FePtNi2 in P4/mmm; DFT-r2SCAN; length of lattice vector a: 3.659 angstrom; c: 3.662 angstrom
Cs2TlTiCl6 in Fm-3m, point defect Ru_Ti, 1 in 4; DFT-r2SCAN; length of lattice vector a: 10.89 angstrom; average bond length at the dopant site (6 nearest neighbors): 2.401 angstrom; relative change in volume per atom: -0.932 %
FePtPdNi in Amm2; DFT-r2SCAN; length of lattice vector a: 3.692 angstrom; b: 7.708 angstrom; c: 7.546 angstrom
VOF2 in Cc, point defect Fe_V, 1 in 8; DFT-PBEsol; length of lattice vector a: 9.144 angstrom; b: 5.300 angstrom; c: 5.300 angstrom; mean nearest-neighbor distance d_NN of the dopant site: 1.772 angstrom; relative change in volume per atom: 1.176 %
FeIr7 in I4/mmm, point defect Mn_Fe, 1 in 4; DFT-PBEsol; length of lattice vector a: 5.381 angstrom; c: 7.612 angstrom; average bond length at the dopant site (12 nearest neighbors): 2.689 angstrom; relative change in volume per atom: 0.097 %
La3ScZn4 in P4/mmm; DFT-r2SCAN; length of lattice vector a: 3.537 angstrom; c: 15.45 angstrom
Zr5Ge3 in P63/mcm; DFT-r2SCAN; length of lattice vector a: 8.084 angstrom; c: 5.612 angstrom; vs experiment: a = 7.99 Å (Mn5Si3 type, at 31.2% Ge)
ScAl3N4 in Amm2; DFT-HSE06; length of lattice vector a: 3.171 angstrom; b: 6.378 angstrom; c: 9.001 angstrom
NbPt3 in P21/m, point defect Al_Pt (site 3 of 4), 1 in 24; DFT-PBEsol; length of lattice vector a: 4.884 angstrom; b: 5.505 angstrom; c: 9.332 angstrom; average bond length at the dopant site (12 nearest neighbors): 2.785 angstrom; relative change in volume per atom: 0.049 %
WAlSe4 in C2/m; DFT-r2SCAN; length of lattice vector a: 11.46 angstrom; b: 7.092 angstrom; c: 6.482 angstrom; crystallographic density D_x: 6.703 g/cm3; mean nearest-neighbour distance: 2.449 angstrom; lattice angle β of the conventional cell: 97.67 degrees
Co3Pd2Ni3 in P3m1; DFT-PBEsol; length of lattice vector a: 2.565 angstrom; c: 16.34 angstrom
CrRh4CuGa2 in P4/mmm, point defect Ge_Ga (site 2 of 2), 1 in 8; DFT-PBEsol; length of lattice vector a: 4.170 angstrom; c: 6.019 angstrom; average bond length at the dopant site (8 nearest neighbors): 2.548 angstrom; relative change in volume per atom: 0.071 %